First-principles data

AlB₂Ga₂N₅ (R3m, #160) | PET-MAD-S 1.6 (machine-learned potential) | volume: 9.0 Å³/atom
LiNiPdSc (F4̄3m, #216), cell parameters taken from MgScPdNi | PET-OMat-S (machine-learned potential) | elastic constant C11: 62.71 GPa | elastic constant C12: 68.87 GPa | elastic constant C44: 30.94 GPa
BiS₄Ta (P2/m, #10) | BEEF-vdW | formation energy: -0.69 eV/atom
Ge₂La₃Pt₂ (Immm, #71), cell parameters taken from La₃Ni₂Ge₂ | DFT (r2SCAN) | density of states within about 0.2 eV of the Fermi level: 0.563 states/eV per atom
La2ScGaO6 (C2/m), on the lattice of La2ScAlO6 | r2SCAN+rVV10 | mean electron effective mass: 0.92 m_e
Al₃Co₂HfNi₂ (P4̄m2, #115) | MACE-MPA-0 (machine-learned potential) | bulk modulus: 172 GPa
S₈Sn₃Ti (R3̄m, #166), (112̄0)-plane biaxial strain: +2% | DFT-PBEsol | energy relative to the unstrained cell: 4.389 meV/atom | mean in-plane stress, positive in tension: 1.760 GPa
AuIn₃Rh₄ (P4/mmm, #123) | BEEF-vdW | density of states within about 0.2 eV of the Fermi level: 0.553 states/eV per atom
MnFePtNi5 (Amm2) | MACE-MPA-0 (machine-learned potential) | lowest optical phonon at the zone centre (negative if imaginary): 121.0 cm⁻¹
Rb2NiCl5 (I4mm) | DFT-PBEsol | mean electron effective mass: 1.58 m_e
Co₃Fe₅Ni₆ (Cm, #8) | DFT-PBEsol | volume: 10.7 Å³/atom
F₄Na₂Zn (I4/mmm, #139) | hybrid DFT (HSE06) | computed band gap: 6.15 eV
ordered In₀.₅Ga₀.₅F₃ (R3̄, #148) | DFT (r2SCAN) | mean electron effective mass: 0.51 m_e
HfCdGa2 (P4/mmm) | DFT (r2SCAN) | elastic constant C13: 69.61 GPa | elastic constant C33: 190.5 GPa | elastic constant C44: 43.89 GPa | Poisson's ratio (Hill average): 0.294 | longitudinal speed of sound in a polycrystal: 4.178 km/s | transverse speed of sound in a polycrystal: 2.256 km/s
Hf₄N₄Zr (I4/m, #87), (001)-plane biaxial strain: -1.5% | DFT (r2SCAN) (remark: doubtful: the average over energy may be far from the value at the Fermi level itself, and can even change the other way) | density of states within about 0.2 eV of the Fermi level: 0.422 states/eV per atom
ordered Mg₀.₂₅Cd₀.₅Hg₀.₂₅S (P3m1, #156) | DFT-PBEsol (remark: doubtful) | static dielectric constant: 10.9
F₃In (R3̄c, #167), cell parameters taken from IrF₃ | DFT-PBEsol (remark: without LO-TO splitting) | highest zone-center phonon frequency: 597 cm-1
BiO₆RbV₂ (I4̄2m, #121) | hybrid DFT (HSE06) | net magnetic moment: 0.20 μB/atom
SSe₄Sn₇Te₂ (R3̄m, #166) | DFT (r2SCAN) | volume: 28.2 Å³/atom
CrS (P63/mmc) | hybrid DFT (HSE06) | density of states within about 0.2 eV of the Fermi level: 0.448 states/eV per atom | largest spin moment on one atom: 3.009 μB; vs measured: CrS (monoclinic, C2/c): ordered moment = 3.4 μB (for Cr, neutron diffraction)
Pd₃Rh (C2/m, #12) | vdW-DF-cx (remark: doubtful: it includes the strain energy of another functional's geometry) | energy relative to the Pmmn structure: -52.44 meV/atom
SrZrSeO6 (P312) | PET-OMat-S (machine-learned potential) | shear modulus (Hill average): 43.69 GPa | Young's modulus (Hill average): 112.8 GPa | elastic constant C11: 209.6 GPa | elastic constant C12: 103.8 GPa | elastic constant C13: 43.16 GPa | elastic constant C33: 97.76 GPa
CoZn₈ (P6̄2m, #189) | PET-OMat-S (machine-learned potential) | lowest optical phonon at the zone centre (negative if imaginary): 56.03 cm⁻¹
SiTe2 (I4/mcm), at 3 GPa | DFT (LDA) | volume: 24.0 Å³/atom